Simulation summary

According to LDA, wolframite-type MgO4W has a mean electron effective mass of 2.19 electron masses.
According to HSE06, M'-YTaO4 [P2/c] (+3.6% shear strain between [010] and [001]) has a mean electron effective mass of 1.66 electron masses.
According to r2SCAN, intermetallic LiNbIrGa [F-43m] has a mean electron effective mass of 0.30 electron masses.
At the PBEsol level, sodium indium bismuth iodide (Na2InBiI6) [R3] (biaxially strained by +1% in the (0001) plane, cell otherwise fixed) (remark: doubtful) shows a mean electron effective mass of 0.54 electron masses.
At the r2SCAN level, Al2SSe2 [I41md] shows a mean electron effective mass of 0.41 electron masses.
According to PBEsol, scandium gallium aluminum phosphide (Sc3Ga2Al3P8) [Cmm2] (+1.6% isotropic strain within the (001) plane) has a mean electron effective mass of 0.35 electron masses.
At the HSEsol level, Br6K2Si [I4/m] shows a mean electron effective mass of 0.49 electron masses.
At the r2SCAN+D3(BJ)-ATM level, C6H11AuCl2S3 [P212121] (+2% uniaxial strain along [001], other dimensions held) shows a mean electron effective mass of 2.60 electron masses.
According to PBEsol, thallium niobium oxide (TlNbO4) [P2/c] has a mean electron effective mass of 0.88 electron masses.
At the r2SCAN level, In3S6Sb [P21/m] shows a mean electron effective mass of 0.47 electron masses.
At the r2SCAN level, La2InGaC2O2 [P3m1] shows a mean electron effective mass of 0.25 electron masses.
According to PBEsol, hafnium oxide (HfO2) [P42/nmc] (-1.6% strain applied along the [110] axis) has a mean electron effective mass of 0.83 electron masses.
According to HSE06, SSeSnZn [P63mc] has a mean electron effective mass of 0.75 electron masses.
At the r2SCAN level, FO2RbSe [P21/m] (remark: doubtful) shows a mean electron effective mass of 1.16 electron masses.
At the HSE06 level, cadmium mercury zinc telluride (CdHgZn4Te6) [P3m1] shows a mean electron effective mass of 0.10 electron masses.
According to PBEsol, wurtzstannite CdCu2GeS4 (under uniaxial strain of +1.6% in the [001] direction, other dimensions fixed) has a mean electron effective mass of 0.09 electron masses.